DFT results

Calculations on substitutional Cd on the Si site (Cd_{Si}) in zincblende SiGe (space group F-43m) (an ordered alloy, charge -1, spin 1/2, about Cs symmetry, nucleus: Ge with 4 Si at 2.40 to 2.41 Å, 3.79 Å from the atom with the most spin, mean of 2 alike) with DD-PBE0 on HSE06 geometries (remark: sensitive to the k-mesh) yield an atomic spin population (Voronoi partitioning) of 0.031 electrons.
Calculations on substitutional Zr on the Ga site (Zr_{Ga}) in zincblende GaP (space group F-43m) (charge -1, spin 1, about Td symmetry, nucleus: Ga with 4 P at 2.33 to 2.37 Å, 3.91 Å from the atom with the most spin, mean of 12 alike) with PBEsol on HSE06 geometries (remark: a mean over unlike nuclei or directions) yield an atomic spin population (Voronoi partitioning) of 0.023 electrons.
Calculations on Ni on Ti's site in tetragonal SrTiO3 (space group I4/mcm) (charge -1, spin 1/2, about C1 symmetry, nucleus: Ni with 6 O at 1.90 to 2.06 Å, part of the defect and with the most spin) with DFT-HSE06 (remark: some of the distortion may be the host's own) yield an atomic spin population (Voronoi partitioning) of 0.944 electrons, a Ns↑ − Ns↓ in the atom's PAW sphere of 0.006 electrons, a net p-electron spin within the atom's projector augmented-wave sphere of 0.002 electrons and a Nd↑ − Nd↓ in the atom's PAW sphere of 0.929 electrons.
With PBEsol on HSE06 geometries, we obtain for Cu at a substitutional site (Cu_{Ge}) in diamond-cubic Ge (space group Fd-3m) (at the measured lattice, charge -1, spin 1, about C3v symmetry, nucleus: Ge with 4 Ge at 2.45 Å, 6.2 Å from the atom with the most spin, mean of 3 alike) (remark: the ground state is unsure; probably depends on the cell's size; sensitive to the k-mesh) an atomic spin population (Voronoi partitioning) of 0.018 electrons.
Calculations on substitutional Sr on the Al site (Sr_{Al}) in wurtzite AlN (space group P63mc) (charge 0, spin 1/2, about Cs symmetry, nucleus: Al with 4 N at 1.85 to 1.90 Å, 1.9 Å from the atom with the most spin, mean of 2 alike) with PBEsol on HSE06 geometries yield an atomic spin population (Voronoi partitioning) of -0.002 electrons.
With r²SCAN on HSE06 geometries, we obtain for a pair made of substitutional F on the O site and substitutional Ca on the Hf site (F_{O}–Ca_{Hf}) in monoclinic HfO2 (space group P21/c) (charge 0, spin 1/2, on the O site with 3 Hf at a mean 2.08 Å, about C1 symmetry, nucleus: Hf with 7 O at 2.04 to 2.24 Å, 3.19 Å from the atom with the most spin) (remark: this charge is never the stable one) an atomic spin population (Voronoi partitioning) of -0.003 electrons.
Calculations on N on P's site next to interstitial H in zinc-blende InP (space group F-43m) (charge 0, spin 1/2, about C3v symmetry, nucleus: In with 4 P at 2.55 to 2.56 Å, 4.07 Å from the atom with the most spin, mean of 3 alike) with DFT-HSE06 yield an atomic spin population (Voronoi partitioning) of 0.019 electrons, a Ns↑ − Ns↓ in the atom's PAW sphere of 0.006 electrons, a net p-electron spin within the atom's projector augmented-wave sphere of 0.009 electrons and a Nd↑ − Nd↓ in the atom's PAW sphere of 0.004 electrons.
Calculations on a pair made of substitutional Mg on the Zr site and substitutional C on the O site (Mg_{Zr}–C_{O}) in monoclinic ZrO2 (charge -1, spin 1/2, on the O site with 3 Zr at a mean 2.09 Å, about C1 symmetry, nucleus: C with 1 O at 1.40 Å, 3 Zr at 2.27 to 2.61 Å and 1 Mg at 2.50 Å, part of the defect and with the most spin) with r²SCAN on HSE06 geometries (remark: this charge is never the stable one) yield an atomic spin population (Voronoi partitioning) of 0.594 electrons.
Calculations on N on O's site next to Sr on Hf's site in HfZrO4 (space group Pc) (polar orthorhombic phase, Hf and Zr in alternate (001) planes, charge 0, spin 1/2, on the O site with 2 Hf and 1 Zr at a mean 2.11 Å, about C1 symmetry, nucleus: Hf with 7 O at 2.03 to 2.37 Å, 3.0 Å from the atom with the most spin) with PBEsol on HSE06 geometries yield an atomic spin population (Voronoi partitioning) of 0.011 electrons.
Calculations on substitutional Zn on the Hf site (Zn_{Hf}) in hafnon (HfSiO4) (charge -1, spin 1/2, about Cs symmetry, nucleus: O with 1 Si at 1.57 Å and 1 Hf at 2.09 Å, 2.54 Å from the atom with the most spin) with r²SCAN on HSE06 geometries (remark: this charge is never the stable one) yield an atomic spin population (Voronoi partitioning) of 0.125 electrons.
With PBEsol on HSE06 geometries, we obtain for Ge on Y's site next to Ge on Y's site in cubic Y2O3 (space group Ia-3) (charge +1, spin 1/2, on the Y site with 6 O at a mean 2.28 Å and the Y site with 6 O at a mean 2.28 Å, about C1 symmetry, nucleus: Y with 6 O at 2.22 to 2.48 Å, 3.69 Å from the atom with the most spin) (remark: this charge is never the stable one) an atomic spin population (Voronoi partitioning) of 0.009 electrons.
With PBEsol on HSE06 geometries, we obtain for a pair made of substitutional Ga on the Al site and substitutional Ga on the Al site (Ga_{Al}–Ga_{Al}) in α-Al2O3 (space group R-3c) (charge +1, spin 1/2, about C1 symmetry, nucleus: Al with 6 O at 1.85 to 1.97 Å, 3.31 Å from the atom with the most spin) an atomic spin population (Voronoi partitioning) of 0.000 electrons.